| formula | symmetry | method | result |
|---|---|---|---|
| Ti-V-Cu compound TiVCu | P4/nmm, no. 129 | r2SCAN | shortest Cu–Cu bond length 2.54 Å; shortest V–V bond length 2.60 Å; nearest-neighbour bond length d(Ti–Cu) 2.63 Å |
| Ca-Y-Ru compound CaY3Ru | P2_1/m, no. 11 | r2SCAN | nearest-neighbour bond length d(Y–Ru) 2.83 Å; nearest-neighbour bond length d(Ca–Y) 3.61 Å |